r²SCAN+U+rVV10 gives Cu2CdO4 in I41/a a shear modulus of 57 GPa and a tensile modulus of 152 GPa.
r²SCAN gives orthorhombic Th3LaN4 in Cmmm a shear modulus of 87 GPa and a tensile modulus of 222 GPa.